crystal & case & theory & remark & harmonic wavenumber [cm-1] \\
\hline
β-N$_4$Si$_3$ & complex formed by a C-for-Si substitution and the H interstitial (C$_{Si}$–H$_{i}$), charge -1, Cs symmetry, local vibrational mode: the 2nd highest of 4 found about its light atoms, a bend or wag of H across its bond to C & RPBE at r2SCAN's lattice & the defect has a further local mode, which wasn't calculated & 1390 \\
unpassivated Si(100) reconstructed into asymmetric dimers with p(2×2) periodicity & band of the Si-Cl stretch of Cl bonded to Si (mixed with the motion of the slab's own bonds; one mode per cell) at the reacting site after the step MoO2Cl2 → MoO2Cl* + Cl*, 1.2 nm² cell & DFT-PBEsol & the product may have lower forms & 523 \\
α-cristobalite SiO$_2$(101) surface with 4.9 single silanol groups per nm² & band of the O-H stretch of hydrogen-bonded OH bonded to Hf and Si (one mode per cell) at the reacting site before the step O-HfCl3* + H2O → O-HfCl2(OH)* + HCl (earlier: HfCl4 binds at O-H and loses Cl as HCl), 1.6 nm² cell & rev-vdW-DF2 & such values missed their lab check in r2SCAN+rVV10 & 3392 \\
hydroxylated m-HfO$_2$(001) with 7.6 bridging OH/nm² & band of the bend of OH bonded to two Hf (the highest in wavenumber of 3 such; one mode per cell) at the reacting site after the step O-H* + SiMe3(NMe2) → O-SiMe3* + HNMe2, 1.1 nm² cell & rev-vdW-DF2 & such values missed their lab check in r2SCAN+rVV10; the product may have lower forms & 1167 \\